Calculated properties

Formula; System; Theory; Remark; Result
a-InGaZnO4 at a low density of 4.75 g/cm³; "In atom (neighbours O at 2.09, 2.10, 2.14, 2.21 and 2.22 Å; nearest metal Ga at 2.99 Å; 3.76 Å from the defect) at an O vacancy holding one H (charge 0; as H on metal; the missing O was bonded to 1 In, 1 Ga and 1 Zn; nearest metals In at 1.7 Å, Zn at 2.2 Å, Zn at 3.2 Å, In at 3.4 Å and Ga at 3.4 Å)"; HSE06 on r²SCAN geometries; "a learned potential made the glass; this form is never the stable one in HSE06"; "net s spin on the atom (in its PAW sphere) 0.004 electrons; net p spin on the atom (in its PAW sphere) 0.002 electrons; net d spin on the atom (in its PAW sphere) 0.000 electrons"
α-quartz SiO2; iridium at an interstitial site (Ir_i), charge -1, atom: O with 2 Si at 1.77 Å and 1 Ir at 2.05 Å, 2.0 Å from the defect; r2SCAN meta-GGA; -; "Bader charge of O (ground state) -1.39 e; change in the Bader charge of O (from the perfect crystal) 0.23 e"